Computed values

With PBEsol, we obtain for MgGaAlSeSTe2 in P1 a relative permittivity ε_r (electronic contribution, averaged over directions) of 7.114 and a long-wavelength index of refraction (isotropic average) of 2.667.